First-principles data

PBEsol run on Cs6ZnSnS6 (cesium zinc tin sulfide) (No. 8), Cl_S (site 2 of 4), 1 out of 12 finished: energy of substitution = -0.16 eV
PET-OMAD-S (machine-learned potential) run on SnGeSi (P-3m1), Ga substituting for Si, 1 in 8 finished: energy of substitution = -0.21 eV
PET-OMAD-S (machine-learned potential) run on Lu-Zn compound Lu2Zn17 (No. 166), Cd_Zn (10-fold site), 1 out of 34 finished: energy of substitution = 0.65 eV
PBEsol+D3 run on Ge2SiN4 (No. 6), Al_Ge (site 3 of 4), 1 out of 12 (remark: doubtful: it includes the strain energy of another functional's geometry) finished: energy of substitution = -1.41 eV
PET-OMAD-S (machine-learned potential) run on jacutingaite (HgPt2Se3), Li_Pt (4-fold site), 1 out of 12 finished: energy of substitution = 0.17 eV
r2SCAN run on ordered Hf0.75Zr0.25C (No. 47), Na_Zr, 1 out of 4 finished: energy of substitution = 7.09 eV
MACE-MPA-0 (machine-learned potential) run on TaSe2 (tantalum selenide) (No. 194), vanadium-on-Ta substitution, 1 out of 8 (remark: doubtful: it includes the strain energy of another functional's geometry) finished: energy of substitution = 0.47 eV
r2SCAN run on ordered Hf0.2Ti0.8N (No. 166), C_N (site 2 of 3), 1 out of 20 finished: energy of substitution = 1.50 eV
r2SCAN run on Si3C (No. 160), Al_Si (next to 3 C), 1 out of 21 finished: energy of substitution = -1.50 eV
PBE+D3(BJ) run on ordered In0.5Ga0.5S0.5Se0.5 (No. 156), Ge_Ga (next to 1 Ga and 3 S), 1 out of 8 finished: energy of substitution = 1.49 eV
PBE run on La2IrAgSb2 (lanthanum iridium silver antimonide) (No. 160), Pb_Ag, 1 out of 4 finished: energy of substitution = 1.60 eV
PBEsol run on Li2ZnCl4 (lithium zinc chloride) (No. 141), Te_Cl, 1 out of 16 finished: energy of substitution = 3.44 eV
rSCAN run on Ir2P (iridium phosphide) (No. 225), Sb_P, 1 out of 8 (remark: doubtful: it includes the strain energy of another functional's geometry) finished: energy of substitution = 2.32 eV
r2SCAN run on ordered Mg0.5Cd0.5Sc2Al (No. 166), In_Mg, 1 out of 4 finished: energy of substitution = -0.75 eV
BLYP run on ordered Sc0.75Al0.25N (No. 166), Pb_Sc (site 1 of 2), 1 out of 12 (remark: doubtful: it includes the strain energy of another functional's geometry) finished: energy of substitution = 8.19 eV
r2SCAN run on Ca2NCl (No. 166), O_N, 1 out of 7 finished: energy of substitution = -2.39 eV
PBEsol run on Li-Pt compound LiPt7 (No. 225), Ni_Pt (next to 2 Li and 10 Pt), 1 out of 28 finished: energy of substitution = 0.21 eV
PBE+D3(BJ) run on ordered W0.5Mo0.5Se2 (No. 187), Fe_Mo, 1 out of 4 finished: energy of substitution = 2.28 eV
AM05 run on ilmenite NiTiO3 (R-3), Al substituting for Ni, 1 in 8 (remark: doubtful: it includes the strain energy of another functional's geometry) finished: energy of substitution = -5.27 eV
PBEsol run on LaYTa2O8 (lanthanum yttrium tantalum oxide) (No. 3), Nb_Ta (site 1 of 2), 1 out of 4 finished: energy of substitution = 0.44 eV
LDA run on NiAs-type MgTe (No. 194), Bi_Te, 1 out of 24 (remark: doubtful: it includes the strain energy of another functional's geometry) finished: energy of substitution = 2.27 eV
PBE run on YAgGe (yttrium silver germanide) (No. 157), Si_Ge (next to 3 Ag and 6 Y), 1 out of 9 (remark: doubtful: it includes the strain energy of another functional's geometry) finished: energy of substitution = 0.15 eV
SCAN run on ZnSiN2 (R3m), Ga substituting for Si, 1 in 7 (remark: doubtful: it includes the strain energy of another functional's geometry) finished: energy of substitution = 1.04 eV
rev-vdW-DF2 run on BiTaSe4 (P-6m2), Pb substituting for Bi, under -1.5% of biaxial strain in the (0001) plane, 1 in 4 (remark: doubtful: it includes the strain energy of another functional's geometry) finished: energy of substitution = 0.02 eV
r2SCAN run on SrAg4SbBi (No. 160), Hg_Ag (next to 9 Ag, 1 Bi, 3 Sb and 1 Sr), 1 out of 16 (remark: doubtful: it includes the strain energy of another functional's geometry) finished: energy of substitution = 0.70 eV
PBE run on In-Sn-Pb compound In4Sn3Pb (No. 121), Bi_Pb, 1 out of 4 (remark: doubtful: it includes the strain energy of another functional's geometry) finished: energy of substitution = -0.15 eV
PET-OMat-S (machine-learned potential) run on pyrochlore Nb2Ca2O7, Zr_Nb, 1 out of 8 finished: energy of substitution = -1.11 eV
PBEsol run on HfC (hafnium carbide) (No. 139), S_C, (001)-oriented, in-plane biaxial strain of +1%, 1 of 16 sites doped (remark: doubtful) finished: energy of substitution = -1.03 eV
PBEsol run on MgZn5O6 (magnesium zinc oxide) (No. 8), In_Zn (site 1 of 5), 1 out of 15 finished: energy of substitution = 0.78 eV
PET-MAD-S 1.6 (machine-learned potential) run on CsCl-type ScMg, Li_Mg, 1 out of 16 finished: energy of substitution = 0.46 eV
PW91 run on Ta2NbC3 (C2/m), Ti substituting for Nb, 1 in 5 (remark: doubtful: it includes the strain energy of another functional's geometry) finished: energy of substitution = -0.96 eV
LDA run on Ti4GeC3 (P-43m), P substituting for Ge, 1 in 4 finished: energy of substitution = -2.33 eV